Computed values

Ra2PbTeO6 (space group Fm-3m, no. 225) was studied in PET-MAD-S 1.6 (machine-learned potential), where its shear modulus (Hill average) equals 34.97 GPa, its Young's modulus (Hill average) equals 94.60 GPa, its elastic constant C11 equals 186.0 GPa, its elastic constant C12 equals 67.52 GPa, its elastic constant C44 equals 24.21 GPa and its Poisson's ratio (Hill average) equals 0.353.
The (110) surface of MoPt2 (space group Immm) (13.5 Å film) was studied in r2SCAN+SOC, where its work function equals 5.24 eV.
Within HSE06+D3(BJ), Bi3Sb9Se10Cl2Te6 (space group P1, no. 1) (middle impurity pair) (remark: doubtful: it includes the strain energy of another functional's geometry) is found to have an interaction energy of the pair (negative for attraction) of -0.091 eV.
The Ag_Rh defect in intermetallic Rh3Pt (space group Pm-3m, no. 221) (1/24 substitution) was studied in MACE-MPA-0 (machine-learned potential), where its substitution energy equals 0.80 eV.
A sheet of Sb6S4Se2Te3 (space group Cm) (1 layer) was studied in HSE06+D3(BJ) (remark: doubtful: it includes the strain energy of another functional's geometry), where its energy of formation equals -0.14 eV/atom.
The (0 0 1) surface of RuSeTe (space group P213, no. 198) (12.3 Å slab) was studied in rVV10 (remark: doubtful: it includes the strain energy of another functional's geometry), where its surface energy equals 1.11 J/m2.
The Se_S^{0} defect (site 1 of 3) in Pb4S3Se (space group P2/m, no. 10) (32-atom host supercell, chemical potentials taken from the elemental phases) was studied in r2SCAN+rVV10, where its defect formation energy equals 0.16 eV.
Within PBEsol, the Te_Se defect in Sc4As3Se (space group Cmmm, no. 65) (1/4 substitution) is found to have a substitution energy of 1.22 eV.
Within LDA, the (0 1 0) surface of ZnGaNO (space group Pmc21, no. 26) (16.7 Å slab) is found to have an ionization energy of 6.06 eV.
Within PBEsol, the Al_Fe defect in intermetallic CoFe (space group P-6m2, no. 187) (1/18 substitution) (remark: doubtful: it relaxed to a cell whose proportions differ from the given one's by over 8%) is found to have a substitution energy of -1.48 eV.
Within LDA, CsCu2Cl2I (space group P21/m, no. 11) is found to have a computed widest gap near the Fermi level of 2.120 eV and a computed gap between filled and empty levels of 2.120 eV.
Al substituting for Ga in Ti5Ru4Ga (space group P4/mmm) (1 in 4) was studied in r2SCAN, where its density of states within about 0.4 eV of the Fermi level equals 0.534 states/eV per atom.